Computed values

compound & space group & case & functional & remark & net magnetization [μ_B/atom] \\
\hline
SrMnO$_{3}$ & R$\bar{3}$c, No. 167 & AFM stacking of FM (0001) layers & r2SCAN+SOC & - & 0.00 \\
Cs2CrBr6 & Fm-3m & - & WC & - & 0.25 \\
AgFe$_{2}$GaTe$_{4}$ & Fmm2, No. 42 & - & BEEF-vdW & not the ground state & 0.82 \\
CsTlVF$_{2}$Br$_{4}$ & I$\bar{4}$m2, No. 119 & - & MS2 & - & 0.11 \\
Ag$_{2}$CoSnS$_{4}$ & I$\bar{4}$, No. 82 & - & HSEsol & - & 0.00 \\
FeRhIr$_{4}$ & Amm2, No. 38 & - & mBEEF & - & 0.53 \\
Er$_{3}$Co$_{2}$Zn & P4/mmm, No. 123 & - & DFT (PBEsol) & - & 1.47 \\
Tl$_{2}$FeSnTe$_{4}$ & I$\bar{4}$2m, No. 121 & - & DFT (PBEsol) & - & 0.00 \\
CaPuO4 & R-3m & - & PBEsol+SOC & - & 0.30 \\
Hf$_{4}$Ru$_{3}$Co & Pmmm, No. 47 & (001) plane strained biaxially by -1% & DFT-LDA & - & 0.00 \\
Co$_{6}$CuAu & P2/m, No. 10 & - & DFT (PBEsol) & - & 1.23 \\
Rh$_{2}$Ni$_{3}$ & I4/mmm, No. 139 & - & WC & - & 0.39 \\